Q: What does DFT-HSE06 give for N substituting for O (4-fold site) in La₂Nb₂O₅S₂ (space group I4/mmm) (N doping level: 10%) (remark: doubtful: the cell isn't fully relaxed)?
A: The density of states within about 0.4 eV of the Fermi level is 0.187 states/eV per atom.

Task: estimate the DFT-HSE06 result for Ag substituting for Ni (next to 6 Al and 7 Ni) in Ni₅Al₃ (space group Cmmm) (substituted fraction x = 1/20).
Answer: density of states within about 0.4 eV of the Fermi level 0.321 states/eV per atom

Task: estimate the r2SCAN+SOC result for Hf₃Ti₂W (space group Cmmm).
Answer: energy of formation 0.1 eV/atom

Task: estimate the DFT-PBEsol result for a Pd₂Cu(101) slab (space group I4/mmm) (13.2 Å thick film).
Answer: work function 4.9 eV

Q: What does OFR2 give for Sc₂Cu₆Ge (space group C2/m) (remark: doubtful: it includes the strain energy of another functional's geometry)?
A: The energy of formation is -0.2 eV/atom.

Task: estimate the SevenNet-l3i5 (machine-learned potential) result for Si substituting for Al (site 4 of 4) in Ga₄Al₄As₇Sb (space group Cm) (substituted fraction x = 1/8).
Answer: substitution energy 1.2 eV

Q: What does mBJ give for P substituting for O in AsOF (space group P2₁/c) (P doping level: 25%)?
A: The theoretical gap between filled and empty levels is 0.000 eV.

Q: What does SG4 give for a neutral Sc-on-Hf antisite defect in ScHf₃N₂ (space group P3̄m1) (supercell size: 36 atoms)?
A: The density of states within about 0.4 eV of the Fermi level is 0.716 states/eV per atom.

Q: What does HSE03 give for a WAlO₄(110) slab (space group C2/m) (9.7 Å thick film)?
A: The electron affinity is 4.0 eV.

Task: estimate the r2SCAN+rVV10 result for a SrO₂(001) slab (space group Immm) (9.7 Å thick film).
Answer: surface energy 0.9 J/m2

Task: estimate the HSE03 result for Si substituting for P in a sheet of MgPSe3 (7.14% Si) (remark: doubtful).
Answer: work function 6.6 eV

Task: estimate the DFT-PBEsol result for a neutral missing Cu atom in Au₂CuZn₄ (space group R3̄m) (supercell size: 28 atoms, reference: pure elements).
Answer: defect formation energy 0.4 eV

Q: What does DFT-HSE06 give for Pb substituting for Ag in Ba2AgO3 (space group Immm) (20% Pb) (remark: doubtful: the cell isn't fully relaxed)?
A: The density of states within about 0.4 eV of the Fermi level is 0.003 states/eV per atom.

Task: estimate the HSE12s result for a neutral Ga interstitial in Ga4NAs3 (space group Amm2) (32-atom cell).
Answer: density of states within about 0.4 eV of the Fermi level 0.076 states/eV per atom

Task: estimate the DFT-r2SCAN result for S substituting for O (next to 1 Sc and 2 Ta) in ScTaO₄ (space group P2₁/c) (substituted fraction x = 1/24).
Answer: lattice constant a 5.763 Å, lattice constant b 4.821 Å, lattice constant c 5.769 Å, mean distance from the doped site to its 3 nearest neighbours 2.393 Å and change in volume per atom 2.749 %

Task: estimate the DFT-r2SCAN result for a Ba₆Sr₈Ca(101̄1) slab (space group R3̄) (8.6 Å thick film).
Answer: mean distance to the nearest neighbour 4.143 Å, distance between the film's outermost nuclei 7.742 Å and shortest distance between two atoms 4.040 Å